- OsPTi (No. 189), (11-20) face: r2SCAN+rVV10 surface energy γ 2.36 J/m²
- ternary skutterudite Ge3Ir2S3, (0001) face: r2SCAN+rVV10 surface energy γ 1.38 J/m²
- Al5C6Mg3Sc (No. 8), (201) face: DFT (r2SCAN) surface energy γ 1.51 J/m²
- Hg3IrO6 (No. 148), (10-11) face: DFT (r2SCAN) surface energy γ 0.50 J/m²
- NaNiO4V (No. 148), (0001) face: DFT (r2SCAN) surface energy γ 0.34 J/m²
- LaWB4 (Pbam), (110) surface: DFT (r2SCAN) surface energy γ 2.08 J/m²
- NaPS2Sc2 (No. 164), (01-12) face: r2SCAN+rVV10 surface energy γ 0.72 J/m²
- AlSn6O8 (F-43m), (111) surface: DFT (r2SCAN) surface energy γ 0.52 J/m²
- Ti4Nb2GaAlH2 (I4/mmm), (103) surface: DFT-PBEsol surface energy γ 2.26 J/m²
- Bi2F4Te (No. 166), (0001) face: DFT (r2SCAN) surface energy γ 0.65 J/m²
- OSSi (No. 19), (010) face: r2SCAN+D4 surface energy γ 1.23 J/m²
- HfNb3TcTi (No. 99), (001) face: DFT-PBEsol surface energy γ 2.01 J/m²
- B8AsP (R3m), (10-14) surface: r2SCAN+rVV10 (remark: may be polar) surface energy γ 2.38 J/m²
- half-Heusler BiRhTi, (311) face: DFT (r2SCAN) (remark: may be polar) surface energy γ 1.48 J/m²
- CuGaSe4Zn2 (No. 82), (103) face: DFT (r2SCAN) surface energy γ 0.53 J/m²
- HfNb5 (P-3m1), (10-10) surface: r2SCAN+rVV10 surface energy γ 2.64 J/m²
- CSiTi2 (No. 194), (0001) face: DFT (r2SCAN) surface energy γ 2.86 J/m²
- Ag10In6P7 (No. 115), (001) face: DFT (r2SCAN) surface energy γ 0.80 J/m²
- C5H8ON2F4 (No. 15), (110) face: r2SCAN+rVV10 surface energy γ 0.15 J/m²
- Zn2In (P63/mmc), (10-11) surface: DFT (r2SCAN) surface energy γ 0.54 J/m²
- Al2BaO4 (No. 162), (0001) face: DFT (r2SCAN) (remark: may be polar) surface energy γ 2.00 J/m²
- (SF3)(BF4) (P31), (01-12) surface: r2SCAN+rVV10 (remark: perhaps lowered by a distortion) surface energy γ 0.20 J/m²
- MgTe8Zn7 (No. 216), (210) face: r2SCAN+rVV10 surface energy γ 0.65 J/m²
- MgHfAgB3 (P-3m1), (0001) surface: DFT (r2SCAN) surface energy γ 0.86 J/m²